Computed values

compound, system, functional, remark, result
α-cristobalite SiO2(101) with 4.9 single silanols per nm², "etch step (*O)Si(OH)3 + H2O(g) → *OH + Si(OH)4(g) (H2O breaking the last Si-O back bond; once the site has reacted with 2 H2O), 1.63 nm² cell", HSE06-D3(BJ)//r2SCAN+rVV10, not checked against measurements, initial-state adsorption energy E_ad (negative for binding) -0.78 eV; energy of reaction for infinitely separated reactants and products 0.80 eV; ΔE on going from isolated reactants to isolated products at the preferred site among those tested 0.70 eV; adsorbed product complex energy with respect to the isolated reactants -0.31 eV; desorption energy of the gas-phase product 1.11 eV
Br-covered Si(111), "reaction H(g) + Br* → HBr(g) (abstraction by a radical) at a surface Si atom, 1.15 nm² cell", HSE06-D3(BJ)//r2SCAN+rVV10, not checked against measurements, "pre-reaction adsorption energy, negative when bound -0.32 eV; E_rxn (separated products vs. separated reactants) -0.32 eV; product-complex energy relative to the separated reactants (products adsorbed, not yet desorbed) -0.69 eV; desorption energy of the gaseous product 0.37 eV"